{"compound": "single Nb atom on suspended single-layer 1T-PtSe2 with one V_Se in the top face", "method": "HSE06+rVV10 on r²SCAN+rVV10 geometries", "remark": "the same calculation in r2SCAN+rVV10 missed its lab check; a lower state that displaces an atom of the sheet isn't counted", "E_b at the lowest-energy site, relative to the free atom (positive = bound) [eV]": 6.50}
{"compound": "single Mg atom on freestanding h-BN monolayer with a 21.8° tilt grain boundary of pentagon-heptagon (5-7) pairs containing B-B bonds", "method": "RPBE on r²SCAN+rVV10 geometries", "remark": "the same calculation in r2SCAN+rVV10 missed its lab check", "E_b at the lowest-energy site, relative to the free atom (positive = bound) [eV]": 0.01, "saddle-point energy for passing through, measured from the free-atom limit [eV]": 4.73, "ΔE at the most stable site, relative to an adatom on the defect-free sheet [eV]": -0.07, "energy relative to an adatom on the pristine sheet at the transition state for passing through [eV]": 4.67}
{"compound": "one Rh atom on free-standing monolayer 1H-WS2 with a vacancy of one W and three of its S neighbours (cut from the upper face)", "method": "RPBE on r²SCAN+rVV10 geometries", "remark": "the same calculation in r2SCAN+rVV10 missed its lab check", "E_b at the lowest-energy site, relative to the free atom (positive = bound) [eV]": 6.04, "saddle-point energy for passing through, measured from the free-atom limit [eV]": -4.89, "ΔE at the most stable site, relative to an adatom on the defect-free sheet [eV]": -3.99, "energy relative to an adatom on the pristine sheet at the transition state for passing through [eV]": -2.84}
{"compound": "single Cu atom on unsupported 1H-phase WS2 monolayer with a W vacancy and three of the S atoms bonded to it also missing, cut from the upper face", "method": "HSE06+rVV10 on r²SCAN+rVV10 geometries", "remark": "the same calculation in r2SCAN+rVV10 missed its lab check", "E_b at the lowest-energy site, relative to the free atom (positive = bound) [eV]": 3.58, "saddle-point energy for passing through, measured from the free-atom limit [eV]": -3.49, "ΔE at the most stable site, relative to an adatom on the defect-free sheet [eV]": -2.62, "energy relative to an adatom on the pristine sheet at the transition state for passing through [eV]": -2.53}
{"compound": "one lead atom on an unsupported, defect-free monolayer of 1T-ZrS2", "method": "rev-vdW-DF2 on r²SCAN+rVV10 geometries", "remark": "the same calculation in r2SCAN+rVV10 missed its lab check; may not be converged", "E_b at the lowest-energy site, relative to the free atom (positive = bound) [eV]": 2.59, "saddle-point energy for passing through, measured from the free-atom limit [eV]": 1.73}
{"compound": "single Sr adatom on free-standing graphene containing a reconstructed V2(555-777) divacancy", "method": "r²SCAN+rVV10", "remark": "this method missed its lab check", "E_b at the lowest-energy site, relative to the free atom (positive = bound) [eV]": 3.38, "saddle-point energy for passing through, measured from the free-atom limit [eV]": 6.46, "most favourable site energy per Sr atom relative to bulk Sr [eV]": -1.40, "ΔE_TS for passing through the sheet (ref. bulk Sr) [eV]": 8.44, "ΔE at the most stable site, relative to an adatom on the defect-free sheet [eV]": -2.12, "energy relative to an adatom on the pristine sheet at the transition state for passing through [eV]": 7.72}
{"compound": "one Hf atom on free-standing monolayer 1T-SnS2 with two S vacancies, one in each face and as close as they can be", "method": "HSE06+rVV10 on r²SCAN+rVV10 geometries", "remark": "the same calculation in r2SCAN+rVV10 missed its lab check; a lower state that displaces an atom of the sheet isn't counted", "E_b at the lowest-energy site, relative to the free atom (positive = bound) [eV]": 7.94, "ΔE at the most stable site, relative to an adatom on the defect-free sheet [eV]": -1.59}
{"compound": "Cu", "space_group": "Fm-3m", "system": "Ru-F pair (Ru on Cu's site and F on Cu's site), 108-site supercell", "method": "RPBE on rescaled r²SCAN geometries", "remark": "the same calculation in r2SCAN missed its lab check on indium's pairs in Cu and Ag", "binding energy of the lowest-energy configuration found (positive = attractive) [eV]": 0.024}
{"compound": "Ta adatom on free-standing single-layer 1H-MoS2 with a 21.8° tilt boundary of 5- and 7-fold rings containing S-S bonds", "method": "rev-vdW-DF2 on r²SCAN+rVV10 geometries", "remark": "the same calculation in r2SCAN+rVV10 missed its lab check", "E_b at the lowest-energy site, relative to the free atom (positive = bound) [eV]": 9.74, "ΔE at the most stable site, relative to an adatom on the defect-free sheet [eV]": -6.57}
{"compound": "one Ni atom on suspended single-layer 1H-WS2 with two adjacent S2 double vacancies, each an empty column", "method": "HSE06+rVV10 on r²SCAN+rVV10 geometries", "remark": "the same calculation in r2SCAN+rVV10 missed its lab check", "E_b at the lowest-energy site, relative to the free atom (positive = bound) [eV]": 3.45, "saddle-point energy for passing through, measured from the free-atom limit [eV]": -1.23, "ΔE at the most stable site, relative to an adatom on the defect-free sheet [eV]": -1.36, "energy relative to an adatom on the pristine sheet at the transition state for passing through [eV]": 0.86}
{"compound": "cubic aluminium (Al)", "space_group": "Fm-3m", "system": "interstitial O paired with Mg substituting for Al, 108-site supercell, pair separation 1.96 Å, 3 common host neighbors, O coordinated by 3 Al", "method": "PBEsol on rescaled r²SCAN geometries", "remark": "not checked against measurements; takes r2SCAN's k-mesh correction, which is too large for this functional", "E_bind (> 0 attractive, < 0 repulsive) [eV]": 0.195}
{"compound": "single Fe atom on freestanding monolayer h-BN with one B vacancy", "method": "rev-vdW-DF2 on r²SCAN+rVV10 geometries", "remark": "the same calculation in r2SCAN+rVV10 missed its lab check", "E_b at the lowest-energy site, relative to the free atom (positive = bound) [eV]": 8.64, "saddle-point energy for passing through, measured from the free-atom limit [eV]": -7.69, "ΔE at the most stable site, relative to an adatom on the defect-free sheet [eV]": -8.35, "energy relative to an adatom on the pristine sheet at the transition state for passing through [eV]": -7.40}
{"compound": "one Pb atom on free-standing graphene with a single C vacancy whose 3 rim atoms are replaced by N", "method": "RPBE on r²SCAN+rVV10 geometries", "remark": "the same calculation in r2SCAN+rVV10 missed its lab check", "E_b at the lowest-energy site, relative to the free atom (positive = bound) [eV]": 2.96, "saddle-point energy for passing through, measured from the free-atom limit [eV]": 2.82, "ΔE at the most stable site, relative to an adatom on the defect-free sheet [eV]": -2.98, "energy relative to an adatom on the pristine sheet at the transition state for passing through [eV]": 2.79}
{"compound": "one Li atom on free-standing graphene with a four-atom hole (one C and its three neighbours) whose 6 rim atoms each carry one H", "method": "rev-vdW-DF2 on r²SCAN+rVV10 geometries", "remark": "the same calculation in r2SCAN+rVV10 missed its lab check", "E_b at the lowest-energy site, relative to the free atom (positive = bound) [eV]": 1.99, "saddle-point energy for passing through, measured from the free-atom limit [eV]": -1.40, "ΔE at the most stable site, relative to an adatom on the defect-free sheet [eV]": -0.68, "energy relative to an adatom on the pristine sheet at the transition state for passing through [eV]": -0.09}
{"compound": "single Ta atom on suspended h-BN monolayer with a tetravacancy centred on one N whose 6 edge atoms are each terminated by one H", "method": "HSE06+rVV10 on r²SCAN+rVV10 geometries", "remark": "the same calculation in r2SCAN+rVV10 missed its lab check; a lower state that displaces an atom of the sheet isn't counted", "E_b at the lowest-energy site, relative to the free atom (positive = bound) [eV]": 0.97, "ΔE at the most stable site, relative to an adatom on the defect-free sheet [eV]": -0.28}
{"compound": "one Cr atom on free-standing pristine monolayer h-BN, at 4% biaxial tension", "method": "r²SCAN+rVV10", "remark": "this method missed its lab check", "E_b at the lowest-energy site, relative to the free atom (positive = bound) [eV]": 0.31, "saddle-point energy for passing through, measured from the free-atom limit [eV]": 4.33, "most favourable site energy per Cr atom relative to bulk Cr [eV]": 3.44, "ΔE_TS for passing through the sheet (ref. bulk Cr) [eV]": 8.08}
{"compound": "Li single atom on pristine 1H-phase WSe2 monolayer, free-standing", "method": "HSE06+rVV10 on r²SCAN+rVV10 geometries", "remark": "the same calculation in r2SCAN+rVV10 missed its lab check", "E_b at the lowest-energy site, relative to the free atom (positive = bound) [eV]": 1.18, "saddle-point energy for passing through, measured from the free-atom limit [eV]": 1.61}
{"compound": "Pt adatom on freestanding 1H-MoS2 (monolayer) with one Mo atom substituted by Re", "method": "rev-vdW-DF2 on r²SCAN+rVV10 geometries", "remark": "the same calculation in r2SCAN+rVV10 missed its lab check; a lower state that displaces an atom of the sheet isn't counted", "E_b at the lowest-energy site, relative to the free atom (positive = bound) [eV]": 3.14, "ΔE at the most stable site, relative to an adatom on the defect-free sheet [eV]": -0.06}
{"compound": "isolated Al atom on free-standing monolayer h-BN with a tetravacancy (one N and its 3 neighbours removed) whose 6 rim sites are occupied by O", "method": "rev-vdW-DF2 on r²SCAN+rVV10 geometries", "remark": "the same calculation in r2SCAN+rVV10 missed its lab check", "E_b at the lowest-energy site, relative to the free atom (positive = bound) [eV]": 0.43, "saddle-point energy for passing through, measured from the free-atom limit [eV]": 0.09, "ΔE at the most stable site, relative to an adatom on the defect-free sheet [eV]": -0.11, "energy relative to an adatom on the pristine sheet at the transition state for passing through [eV]": 0.41}
{"compound": "one Co atom on free-standing pristine monolayer 1T-TiS2", "method": "HSE06+rVV10 on r²SCAN+rVV10 geometries", "remark": "the same calculation in r2SCAN+rVV10 missed its lab check", "E_b at the lowest-energy site, relative to the free atom (positive = bound) [eV]": 3.21, "saddle-point energy for passing through, measured from the free-atom limit [eV]": -1.05}
{"compound": "Ir adatom on a free-standing GaSe monolayer containing a single top-layer Se vacancy", "method": "HSE06+rVV10 on r²SCAN+rVV10 geometries", "remark": "the same calculation in r2SCAN+rVV10 missed its lab check", "E_b at the lowest-energy site, relative to the free atom (positive = bound) [eV]": 7.77, "saddle-point energy for passing through, measured from the free-atom limit [eV]": -1.79, "ΔE at the most stable site, relative to an adatom on the defect-free sheet [eV]": -6.28, "energy relative to an adatom on the pristine sheet at the transition state for passing through [eV]": -0.30}
{"compound": "cubic iridium (Ir)", "space_group": "Fm-3m", "system": "pair formed by an off-center O_Ir substitutional defect and an interstitial H atom, 108-site supercell, H–O distance 5.18 Å, no shared host neighbors, H coordinated by 6 Ir and O by 3 Ir", "method": "RPBE on rescaled r²SCAN geometries", "remark": "not checked against measurements; may include binding to the vacancy beside O", "E_bind (> 0 attractive, < 0 repulsive) [eV]": 0.020}
{"compound": "individual Cs atom on free-standing graphene with a pore-6 defect (six atoms of one ring removed) and 6 N substitutionals on the rim sites", "method": "HSE06+rVV10 on r²SCAN+rVV10 geometries", "remark": "the same calculation in r2SCAN+rVV10 missed its lab check", "E_b at the lowest-energy site, relative to the free atom (positive = bound) [eV]": 4.37, "saddle-point energy for passing through, measured from the free-atom limit [eV]": -3.93, "ΔE at the most stable site, relative to an adatom on the defect-free sheet [eV]": -2.72, "energy relative to an adatom on the pristine sheet at the transition state for passing through [eV]": -2.28}
{"compound": "one Ta atom on free-standing monolayer 1H-MoSe2 with two Se vacancies, one in each face and as close as they can be", "method": "RPBE on r²SCAN+rVV10 geometries", "remark": "the same calculation in r2SCAN+rVV10 missed its lab check", "E_b at the lowest-energy site, relative to the free atom (positive = bound) [eV]": 5.59, "saddle-point energy for passing through, measured from the free-atom limit [eV]": -3.49, "ΔE at the most stable site, relative to an adatom on the defect-free sheet [eV]": -3.89, "energy relative to an adatom on the pristine sheet at the transition state for passing through [eV]": -1.79}